Simulation summary

The 15 O atoms (those within 4 Å of the defect) at an O vacancy holding one H (charge -1; as H on metal; the missing O was bonded to 1 In and 2 Ga; nearest metals In at 1.5 Å, Ga at 2.1 Å, Ga at 2.1 Å, In at 3.2 Å and Ga at 3.4 Å) in amorphous In-Ga oxide (In:Ga = 2:1) was studied in DFT (r2SCAN) (remark: not checked against measurements; a learned potential made the glass; the structure isn't a minimum in HSE06; it may ionize in a larger cell; metals trap two of the electrons, and in HSE06 such forms are almost never as stable as charge +1; without the cell's charged background, about 0.2 eV higher per unit of positive charge), where its mean initial-state chemical shift in O 1s binding energy with respect to the same sites in the defect-free host equals -0.08 eV.